Simulation summary

| Formula | Space group | Case | Functional | Remark | Result |
|---|---|---|---|---|---|
| β-ZrF4(100) decorated with a single ZrF4 unit | - | reaction ZrBr3* + F* → ZrFBr3(g) at the added Zr atom (originally bonded to 6 F), lateral cell area of 1.54 nm² | RPBE//r2SCAN+rVV10 | not checked against measurements; a state may be metastable | energy required for desorption of the etch product -0.61 eV |
| OH-terminated m-ZrO2(001) (7.5 bridging OH nm⁻²) | - | C atom (in C9H21O3Ti; bonded to H, O and 2 C; one of 3 alike) of the adsorbed product of the step O-H* + Ti(OiPr)4 → O-Ti(OiPr)3* + iPrOH, areal coverage of 0.93 per square nanometer | r2SCAN on r2SCAN+rVV10 geometries | the product may have lower forms | initial-state Bader charge of C (no core hole) 0.56 e; Q_Bader of C (final state, incl. core-hole charge) -0.50 e; core-hole-induced increase in the adsorbate's Bader electron count (overestimates CT) 0.16; spread of the C 1s initial-state shifts across like atoms (highest minus lowest) 0.27 eV |
| Ni-decorated (21-31) twin boundary of hcp-Ru | - | sitting substitutionally on Ru positions, solute excess counted as 3.21 solute atoms per nm² | LAK + Landauer transport | the same calculation in r2SCAN missed its lab check on pure metals' clean boundaries; may not be converged | additional specific resistance due to the solute 0.039 fΩ m²; specific resistance 0.817 fΩ m²; mean electron reflection probability 55.3 %; specific Landauer conductance (per unit area) 0.6772 ×10¹⁵ S/m² |
| β-Si3N4(0001) with surface densities of 6.0 nm⁻² for NH2 and 6.0 nm⁻² for NH | - | band of the symmetric Si-N stretch of NH bonded to two Si (mixed with the rock of CH3 bonded to Si; symmetric Si-C stretch of CH3 bonded to Si; one mode per cell) at the reacting site after the step N-H* + SiMe3Cl → N-SiMe2Cl* + CH4, lateral cell size 1.5 nm² | rev-vdW-DF2 | not checked against measurements; the product may have lower forms; less sure, as it couples to atoms that were held | out-of-plane IR intensity per cell 5.7 km/mol |
| near-interface trivalent silicon (two Si back bonds, one O back bond), SiO2 on Si(001) | - | 1.2 Å into the Si from interface 1, total charge 0, reaction: Si-F + H2O → Si-OH + HF | r2SCAN + transition-state theory with a kT/h prefactor | one path at one site in one model; not checked against measurements | lg(kf/s⁻¹), ZPE-corrected, at 125 °C -5.1; lg(kf/s⁻¹), ZPE-corrected, at 400 °C 2.5; log10 of the reverse-reaction rate per second with zero-point vibrational energy correction, 125 °C 0.3; log10 of the reverse-reaction rate per second with zero-point vibrational energy correction, 400 °C 5.7 |
| cubic Dy₂O₃ | - | substitutional Cu on the Dy site, on the 8a site with 6 O neighbours at a mean 2.28 Å | G₀W₀@r2SCAN + r2SCAN relaxation energies | less sure for a partly filled d or f shell; the carriers may be the host's own; a charge may not be stable; the host's gap may be too narrow; a doubtful quasiparticle; not converged with the cell's size; not checked against measurements | ε(+/2+) − Ev 0.52 eV |
| C | Fd-3m | pair made of magnesium at a substitutional site and germanium at a substitutional site (MgC–GeC), charge +1, spin 1/2, about Cs symmetry, nucleus: C with 4 C at 1.49 to 1.54 Å, 2.42 Å from the atom with the most spin | HSE | - | smallest-magnitude principal value of the ¹³C hyperfine tensor 3.47 MHz; ¹³C hyperfine principal value A2 (intermediate in magnitude) 3.87 MHz; largest-magnitude principal value of the ¹³C hyperfine tensor 11.3 MHz; core spin-polarisation contribution to the ¹³C Fermi contact term -2.43 MHz |
| reaction Co(acac)2* → Co(CH3C(O)CHC(CH2)O)(acac)* + H* on Si-terminated CoSi2(111) precovered with 4.7 I per nm² | - | 1.49 nm² cell, acac: acetylacetonate | rev-vdW-DF2 | the layer rearranges into a higher form than its reference, and a lower one may exist | r(C···H) of the scissile bond in the transition structure 1.57 Å; modulus of the imaginary harmonic frequency of the transition structure on a rigid slab 1004 cm⁻¹; transition-state net Bader charge of the adsorbate -1.42 e; ZPE difference between transition state and initial state -0.18 eV |
| zinc-blende ZnSe | F-43m | selenium on the zinc site (SeZn), spin magnetic moments of 0 and 1 μB in charge states +2 and +1, respectively | HISS | a lower electronic state was found; such values missed their lab check | E_rel (q = +2, from the q = +1 geometry) 0.81 eV; Huang–Rhys factor S for relaxation in charge state +2 from the geometry of charge state +1 46; accepting-mode phonon energy ħΩ for charge state +2, along the +2/+1 configuration coordinate 17 meV; E_rel (q = +1, from the q = +2 geometry) 1.00 eV; Huang–Rhys factor S for relaxation in charge state +1 from the geometry of charge state +2 59; accepting-mode phonon energy ħΩ for charge state +1, along the +2/+1 configuration coordinate 16 meV |
| Si(111):H (1 H per top Si) | - | etch step (*Si)Ge(OH)3 + H(g) → *Si• + GeH(OH)3(g) (H• breaking the last Ge-Si back bond, from the Ge side), periodic slab with a lateral area of 1.15 nm² | r2SCAN+rVV10 | - | zero-point energy correction to the reaction energy from separated reactants to separated products 0.19 eV |
| an O vacancy near the interface of amorphous Al2O3 on amorphous SiO2 | - | 3.2 Å into the amorphous Al2O3 from interface 2, at a site bonded to 3 Al | HSE | one site in one model; a metastable level; not converged with the cell's size; this method missed its lab check | Et − Ev (+1/0), a-Al2O3 3.18 eV; E_CBM(a-Al2O3) − ε(+1/0) 2.26 eV; Et − Ev (+1/0), a-SiO2 3.67 eV; E_CBM(a-SiO2) − ε(+1/0) 3.81 eV |
| Ti54W36N10 with an amorphous structure | - | from a melt-quench simulation | GGA-PBEsol | a learned potential made the glass | minimum N–N nearest-neighbour separation 2.49 Å; shortest N–W nearest-neighbor distance 2.03 Å; shortest N–Ti nearest-neighbor distance 1.94 Å; minimum W–W nearest-neighbour separation 2.47 Å; shortest W–Ti nearest-neighbor distance 2.41 Å; minimum Ti–Ti nearest-neighbour separation 2.34 Å |